Calculated properties

InGa2AlAs4 (Pmm2); hybrid DFT (HSE06); calculated electronic band gap: 1.33 eV